formula  case  theory  remark  ¹⁷O NMR quadrupolar coupling parameter C_Q [MHz]
a-InGaZnO4 (cooling rate 270 K/ps)  O atom (bonded to 2 In and 2 Zn; 3.59 Å from the defect) at an O vacancy holding one H (charge -1; as H on metal; the missing O was bonded to 1 In, 1 Ga and 1 Zn; nearest metals Zn at 1.6 Å, In at 2.0 Å, Ga at 2.5 Å, Zn at 3.1 Å and Zn at 3.5 Å)  HSE06 on r2SCAN geometries  such values missed their lab check; a learned potential made the glass; it may ionize in a larger cell; metals trap two of the electrons, and in HSE06 such forms are almost never as stable as charge +1; includes a lasting rearrangement of the glass  1.51